PBEsol ΔSCF on r2SCAN+rVV10 geometries gives a Br atom (bonded to Hf, and to Al of the surface) of intact adsorbed HfBr4 on am-Al$_{2}$O$_{3}$ with a surface OH concentration of 7.2 per nm² (at a coverage of 0.90/nm²) (remark: its lab check passed, but had no case like this; one small patch, and a learned potential made the glass; the surface is metastable, as it has a lower form; a bond of the surface opens) a Br 3d5/2 binding energy (referenced to the vacuum level of the adsorbate-free surface, calibrated to one measured line) of 73.83 eV.

PBEsol ΔSCF on r2SCAN+rVV10 geometries predicts that a Br atom (bonded to 3 Ru of the surface) of adsorbed atomic Br on (2×2)-O/Ru(0001) (0.25 ML, hcp hollow) (at a coverage of 0.99/nm²) has a Br 3d5/2 core-electron binding energy (CEBE) from E$_{F}$ on a scale anchored to one measured line of 69.22 eV.

PBEsol ΔSCF on r2SCAN+rVV10 geometries gives a Br atom (bonded to Al and 2 Ni of the surface) of adsorbed atomic Br on bare NiAl(110) surface (at a coverage of 1.08/nm²) (remark: its lab check passed, but had no case like this) a Br 3d5/2 core-electron binding energy (CEBE) from E$_{F}$ on a scale anchored to one measured line of 69.29 eV.

HSE06 ΔSCF on r2SCAN+rVV10 geometries predicts that a Br atom (bonded to Hf; accepting an H bond from O; one of 4 alike) of intact adsorbed HfBr4 on α-cristobalite SiO2(101) with 4.9 single silanols per nm² (coverage 0.61 per nm²) (remark: its lab check passed, but had no case like this) has a Br 3d5/2 binding energy (referenced to the vacuum level of the adsorbate-free surface, calibrated to one measured line) of 74.53 eV.

r2SCAN ΔSCF on r2SCAN+rVV10 geometries predicts that a Br atom (bonded to Si; one of 2 alike) of intact adsorbed SiBr4 on bare RuAl(110) surface (at a coverage of 1.00/nm²) (remark: its lab check passed, but had no case like this; at best metastable, as a reacted form is lower; a charge-transfer final state, so the main line may lie higher) has a Br 3d5/2 core-electron binding energy (CEBE) from E$_{F}$ on a scale anchored to one measured line of 70.41 eV.

r2SCAN ΔSCF on r2SCAN+rVV10 geometries gives a Br atom (bonded to 3 Cu of the surface) of reacted BrF3 (split into Br (on Cu) and 3 × F (on Cu)) on clean Cu(111) surface (at a coverage of 1.14/nm²) (remark: its lab check passed, but had no case like this; other products may be lower) a Br 3d5/2 core-electron binding energy (CEBE) from E$_{F}$ on a scale anchored to one measured line of 68.66 eV.

HSE06 ΔSCF on r2SCAN+rVV10 geometries predicts that a Br atom (bonded to Hf; one of 4 alike) of intact adsorbed HfBr4 on Si(100)-(2×1), with one OH and one H on each dimer, and every OH on the same side of the row (coverage 0.85 per nm²) (remark: its lab check passed, but had no case like this) has a Br 3d5/2 binding energy (referenced to the vacuum level of the adsorbate-free surface, calibrated to one measured line) of 74.08 eV.